crystal & symmetry & system & method & remark & result & measured \\
\hline
CuInTe2 & I-42d & +2% biaxial strain in the (001) plane, other dimensions held & r2SCAN & - & calculated band gap 0.3 eV & unstrained CuInTe2 (I-42d): band gap = 0.96 eV (approximate) \\
C$_{10}$H$_{12}$Br$_2$CuN$_4$O$_2$ & P$\bar{1}$, triclinic & at 1 GPa & r2SCAN+D3(BJ) & without LO-TO splitting & highest zone-center phonon 3233 cm⁻¹ & - \\
MnFe$_7$ & Im$\bar{3}$m, cubic & - & MEAM (force field) & - & longitudinal speed of sound in a polycrystal 5.994 km/s; transverse speed of sound in a polycrystal 3.281 km/s; elastic Debye temperature 478.4 K & - \\
Ta5Mn4Ni & P4/mmm & +3% biaxial strain in the (001) plane & MACE-MPA-0 (machine-learned potential) & - & volume 15 Å³ per atom & - \\